Calculated properties

Crystal & Space group & System & Functional & Result \\
\hline
W4Nb & R-3m, rhombohedral & - & PET-OMAD-S (machine-learned potential) & Voigt–Reuss–Hill shear modulus 103.3 GPa; Hill-averaged Young's modulus 274.2 GPa; stiffness matrix element C11 402.5 GPa; stiffness matrix element C12 195.6 GPa; stiffness matrix element C13 197.1 GPa; stiffness matrix element C33 400.2 GPa \\
CaSrZr2O6 & P4/mmm & - & PBEsol & mean atomic volume 14.0 Å³/atom \\
SrCuZnGe2 & I-4m2, tetragonal & +1.5% (001) biaxial strain & PBE & mean atomic volume 20.2 Å³/atom \\
MgPbBi2 & P4/mmm, tetragonal & +2.4% (001) biaxial strain & r2SCAN & electronic density of states near the Fermi level (within about 0.2 eV) 0.443 states/eV per atom \\